First-principles data

Formula  Symmetry  Case  Functional  Remark  Result
GePtRu₃Si₃  -  slab model of the (110) surface, roughly 11 angstroms thick  DFT-LDA  -  DOS within ~0.2 eV of EF 0.336 states/eV per atom
Pd₁₀TiZr₅  I4mm  -  HSE  -  theoretical bandgap 0.0 eV
CuPd₂Zr  Pmmn  -  r2SCAN+SOC  -  DOS within ~0.2 eV of EF 0.387 states/eV per atom
BaPdP  I41md  (100) surface, 4.4 Å film  r²SCAN  doubtful  DOS within ~0.2 eV of EF 0.479 states/eV per atom
NbMnRuIr  F-43m  (110) surface, 6.5 Å film  GGA-PBEsol  -  electron work function 4.7 eV
Al₇Cu₅Zr  C2  neutral missing aluminum atom (next to 5 Al, 5 Cu and 2 Zr), supercell of 26 atoms  r²SCAN  -  mean outward displacement of first-shell atoms from the defect site -0.050 Å; maximum change in position of a host atom 0.230 Å
(100)-oriented silver gallium telluride surface  P2₁/c  7.6 Å slab  HSE  -  electron affinity (EA) 3.2 eV
CuMo₃  Pm3̄n  -  GAM  -  highest zone-center phonon frequency of the computed cell 265.2 cm⁻¹; Poisson's ratio (Hill) 0.296; polycrystalline longitudinal sound velocity 6.094 km/s; S-wave velocity of the polycrystalline material 3.280 km/s; Debye temperature from elastic wave velocities 443.4 K